Calculated properties

| Compound | Symmetry | measured | Method | Shear modulus G [GPa] | Young's modulus E [GPa] |
|---|---|---|---|---|---|
| CuHg12Cd11O24 | C2/m | - | DFT (r2SCAN) | 19 | 51 |
| Mg5GaSn | C2/m | - | DFT (r2SCAN) | 28 | 70 |
| Ca4Ni3(CN)2C | C2/m | - | DFT-LDA | 44 | 113 |
| TiRh4In3 | Im-3m | - | DFT (r2SCAN) | 35 | 99 |
| VMnFe4Si2 | P4/mmm | - | DFT (r2SCAN) | 120 | 293 |
| EuRhIn | Pnma | - | DFT (r2SCAN) | 25 | 68 |
| θ-TaN | - | TaN (hcp): Young's modulus = 575.6 GPa | DFT (PBEsol) | 256 | 622 |
| SrBi6V4O20 | P-1 | - | r2SCAN+U | 30 | 76 |
| YPd2Si2 | I4/mmm | - | DFT (r2SCAN) | 60 | 157 |
| YGa2 | P6/mmm | - | DFT (r2SCAN) | 63 | 151 |
| Ca2Pd2Ga | C2/c | - | DFT (r2SCAN) | 30 | 78 |
| FeAsS | P21/c | - | DFT (r2SCAN) | 130 | 304 |